DFT results

bixbyite indium oxide in Ia3̄, no. 206, beryllium-on-indium substitution, 0 charge state, spin-1/2, at the In site with 6 O neighbors at an average distance of 2.19 Å, near-C1 symmetry; HSE06 (remark: a lower, rearranged state exists); total spin-up minus spin-down population of the Be atoms: 0.00 electrons; total spin-up minus spin-down population of the In atoms: -0.02 electrons; total spin-up minus spin-down population of the O atoms: 1.03 electrons
carbon (C) in Fd3̄m, no. 227, oxygen-beryllium pair (O_C–Be_C), net charge -1, electron spin 1/2, roughly Cs local symmetry; DD-PBE0 on HSE06 geometries; total spin-up minus spin-down population of the Be atoms: 0.00 electrons; total spin-up minus spin-down population of the C atoms: 0.90 electrons; total spin-up minus spin-down population of the O atoms: 0.10 electrons
β-Ga2O3 in C2/m, Be on Ga's site next to Hf on Ga's site, charge +1, spin 1/2, on the Ga site with 4 O at a mean 1.84 Å and the Ga site with 6 O at a mean 2.00 Å, about C1 symmetry; PBEsol on HSE06 geometries; total spin-up minus spin-down population of the Be atoms: -0.01 electrons; total spin-up minus spin-down population of the Ga atoms: -0.01 electrons; total spin-up minus spin-down population of the Hf atoms: 0.00 electrons; total spin-up minus spin-down population of the O atoms: 1.02 electrons
4H-silicon carbide, sulfur-beryllium pair (S_C–Be_Si), 4H host, Si-sublattice h site and C-sublattice k site, +1 charge state, spin-1/2, near-C1 symmetry; DD-PBE0 on HSE06 geometries; total spin-up minus spin-down population of the Be atoms: 0.06 electrons; total spin-up minus spin-down population of the C atoms: 0.87 electrons; total spin-up minus spin-down population of the S atoms: 0.02 electrons; total spin-up minus spin-down population of the Si atoms: 0.05 electrons